Calculated properties

According to r²SCAN, the recoil ejection of Cl from the surface of H-terminated Si(111) (one H per surface Si) after addition of 5.2 HCl per nm² (T = 0 K, cell area A = 1.15 nm², outward recoil ⊥ surface, outermost Cl bound to 1 surface Si) (remark: on a coarse k-mesh that may miss the band edges) has a theoretical bandgap (E_g) of the slab model before recoil momentum is imparted of 1.60 eV.